GePoTe (space group P2<sub>1</sub>/m, no. 11) | r2SCAN+rVV10 (remark: doubtful) | mean density of states in a window of roughly ±0.2 eV centred on E<sub>F</sub> 0.334 states/eV per atom
CdSn<sub>2</sub>Se<sub>2</sub>Te (space group I4/mmm, no. 139) | DFT (LDA) | mean density of states in a window of roughly ±0.2 eV centred on E<sub>F</sub> 0.213 states/eV per atom
SrHgIn3 (space group I4mm), on the lattice of SrCuIn3 | DFT-r2SCAN | mean density of states in a window of roughly ±0.2 eV centred on E<sub>F</sub> 0.244 states/eV per atom
Y2Zn2In (space group P4/mbm) | r2SCAN-L (remark: doubtful) | mean density of states in a window of roughly ±0.2 eV centred on E<sub>F</sub> 0.791 states/eV per atom
MgMn3Se2Te2 (space group P3m1), on the lattice of MgZn3Se2Te2 | vdW-DF2 | mean density of states in a window of roughly ±0.2 eV centred on E<sub>F</sub> 0.390 states/eV per atom | spin polarization near E<sub>F</sub> -76.12 % | largest local magnetic moment (spin contribution) 4.527 μB
HfFe<sub>4</sub>Pd (space group F-43m, no. 216) | PBEsol+SOC | mean density of states in a window of roughly ±0.2 eV centred on E<sub>F</sub> 0.976 states/eV per atom | largest local magnetic moment (spin contribution) 2.139 μB | magnitude of the largest atomic orbital magnetic moment 0.057 μB
InCuSn<sub>8</sub> (space group C222, no. 21) | DFT-r2SCAN | mean density of states in a window of roughly ±0.2 eV centred on E<sub>F</sub> 0.462 states/eV per atom
HfTiGe (space group P4/nmm, no. 129) | DFT-HSE06 | mean density of states in a window of roughly ±0.2 eV centred on E<sub>F</sub> 0.534 states/eV per atom